Computed values

r²SCAN gives the (11-20) surface of CaGeSi (R3m) (3.9 Å film) a surface energy per unit area of 0.9 J/m². r²SCAN+D3(BJ)+SOC gives yttrium replacing hafnium (Y_{Hf}) (site 3 of 3) in Hf2TaNbC4 (C2/m) (25% Y) an average DOS within approximately ±0.4 eV of the Fermi level of 0.260 states/eV per atom. r²SCAN predicts that a (110) film of ZrSi2 (about 7 Å thick, with Ta for the outermost Zr) has a work function of 3.8 eV. HSE06@PBE gives the (11-20) surface of Ga2AlPAs2 (P3m1) (6.0 Å film) a VBM depth below vacuum of 5.7 eV. Experiment gives La (α, hexagonal, P63/mmc) a work function of 3.5 eV. LDA predicts that the (10-10) hcp La surface (12.7 Å film) has a work function of 3.2 eV. PET-OMat-S (machine-learned potential) predicts that TaTiRu2 (P4/mmm) has a cell volume per atom of 15 Å³ per atom. RPBE+D3 predicts that Cd4Se3S (Pm-3m) has an average DOS within approximately ±0.4 eV of the Fermi level of 0.123 states/eV per atom. GGA-PBEsol gives Hf substituting for Nb in ScSi2NbO8 (I-4m2) (1 in 4) (remark: doubtful: two programs disagree under PBEsol) a ΔE_sub of -0.6 eV. GGA-PBEsol predicts that neutral interstitial oxygen (O_{i}) in Sn3GeO8 (Immm) (24-atom cell) has a maximum host-atom displacement of 0.705 Å. PBE+D3(BJ) predicts that the (100) AgCuIn2S4 surface (I-4) (5.6 Å film) has an electron affinity of 4.1 eV. rSCAN predicts that Sc2AsPO8 (I-4m2) (remark: doubtful: it includes the strain energy of another functional's geometry) has a formation enthalpy of -2.8 eV per atom. As measured, bulk ZnS (2H, P63mc) has a band gap of 3.91 eV (2 K, gap at Gamma). r²SCAN gives the (11-20) surface of wurtzite ZnS (P63mc) (7.7 Å film) a theoretical bandgap energy of 3.3 eV.